crystal  space group  system  method  remark  result
CaOCl  C2/m, monoclinic  -  MACE-MPA-0+D3(BJ) (machine-learned potential)  without LO-TO splitting  top optical phonon 939 cm-1
TlIrTe$_2$  P-3m1, trigonal  using the KIrTe$_2$ cell parameters  SG4  -  lowest optical phonon at the zone centre (negative if imaginary) 32.51 cm⁻¹
Ca$_3$SnSe$_4$  P4/mmm, tetragonal  ε$_{biax}$ = -2.4% in the (001) plane  HSE06  -  strain normal to the (001) plane 0.793 %
ordered WGe$_{0.25}$Si$_{1.75}$  P4mm, tetragonal  -  r2SCAN  -  density of states within about 0.4 eV of the Fermi level 0.111 states/eV per atom
SrRuPb2O6  R-3  -  HSE06  -  energy of formation -1.30 eV/atom
ScGaIn$_2$S$_6$  Pm, monoclinic  -  PBEsol  -  bulk modulus 34 GPa
BiNbO$_4$  C2/c, monoclinic  ε$_{biax}$ = -2% in the (001) plane  HSE06  -  longest distance from Bi to its first shell of neighbours 2.608 Å
Ca$_4$Sn$_2$Se$_7$S  Pm, monoclinic  -  HSE06  -  density 4.514 g/cm³; mean distance to the nearest neighbour 2.726 Å; lattice constant a 7.422 Å; lattice constant b 4.108 Å; lattice constant c 11.86 Å; β of the conventional cell 90.17 °
Y$_2$Zr$_2$Ir$_4$AlGa  C222, orthorhombic  -  r2SCAN  -  density of states within about 0.4 eV of the Fermi level 0.657 states/eV per atom; highest zone-centre vibration of the computed cell 356.6 cm⁻¹
Na3InI6  R-3  -  PBEsol  -  hole mass (harmonic mean over directions) 0.648 m_e; shear modulus (Hill average) 5.31 GPa; Young's modulus (Hill average) 14.04 GPa; elastic constant C11 17.12 GPa; elastic constant C12 7.78 GPa; elastic constant C13 12.54 GPa
Ge$_3$TeSe$_8$  R-3m, rhombohedral  -  rVV10  -  density of states within about 0.4 eV of the Fermi level 0.474 states/eV per atom; shear modulus (Hill average) 15.11 GPa; Young's modulus (Hill average) 39.65 GPa; elastic constant C11 89.42 GPa; elastic constant C12 36.07 GPa; elastic constant C13 20.00 GPa
MgSbSe$_2$I  C2/m, monoclinic  -  MACE-MPA-0 (machine-learned potential)  -  volume 28.9 Å³/atom
Mg$_2$AgInSe$_4$  Cm, monoclinic  -  HSE06  -  theoretical band gap 1.14 eV
TiV$_2$TaSi$_4$  Pmm2, orthorhombic  -  r2SCAN  -  density 6.500 g/cm³; mean distance to the nearest neighbour 2.551 Å; lattice constant a 2.947 Å; lattice constant b 7.996 Å; lattice constant c 4.803 Å; mean distance from the V site to its 6 nearest neighbours 2.519 Å
TaRu$_5$  P-62m, hexagonal  -  PBEsol+DMFT  -  largest lasting moment of a d shell in the paramagnet 0.136 μB; largest instantaneous moment of a d shell 1.569 μB; mass enhancement of the quasiparticles 1.168
Ta$_3$Rh$_5$  Cmmm, orthorhombic  ε$_{biax}$ = -1.6% in the (001) plane  MACE-MPA-0 (machine-learned potential)  -  volume 15.3 Å³/atom